Calculated properties

amorphous In-Ga mixed oxide with a molar In-to-Ga ratio of 2:1, In atom (bonded to 5 O at 2.05 to 2.23 Å), non-defective cell, melt-quench realization 3
functional: HSE06 on r²SCAN geometries
remark: such values missed their lab check, which had only other elements; a learned potential made the glass
nuclear quadrupole interaction constant C_Q(¹¹⁵In): 109 MHz

o-HfO2 (Pca21), V_O–Al_Hf pair, charge 0, spin 1/2, on the O site with 4 Hf at a mean 2.18 Å, about C1 symmetry, nucleus: Hf with 6 O at 2.03 to 2.22 Å, 3.5 Å from the atom with the most spin
functional: HSE06
remark: the electron may be partly the host's own
site spin magnetisation (Voronoi-cell integration): 0.213 electrons
spin-up minus spin-down s occupation in the atom's PAW sphere: 0.003 electrons
p contribution to the site's PAW-sphere spin magnetisation: 0.007 electrons
d-orbital spin population in the atom's PAW sphere: 0.087 electrons

α-Al2O3 (0001) (hydroxylated, bridging OH: 15.3 nm⁻²), C atom (bonded to H, 2 C and Mg; one of 3 alike) of intact adsorbed MgCp2, areal coverage of 0.73 per square nanometer
functional: r²SCAN ΔSCF on r²SCAN+rVV10 geometries
remark: its lab check passed, but had no case like this; partly dissociated, with a bond stretched by over 18%
BE(C 1s) relative to E_vac of the surface prior to adsorption (single-line experimental calibration): 286.79 eV

substitutionally doped 2H-MoSe2 (P63/mmc, F on Se, site fraction 6.25%, N_F = 2.0×10²¹ cm⁻³), bulk vdW solid, neutral dopant array, undoped-host lattice parameters from r2SCAN+rVV10, site point group m, SOC off
functional: TASK on r²SCAN+rVV10 geometries
remark: not checked against measurements; another form is close in energy, and other methods may prefer it
magnetic moment per dopant atom: 1 μ_B
site-projected magnetic moment of F: 0.04 μ_B
magnetic moment on the nearest neighbors of F: 1.11 μ_B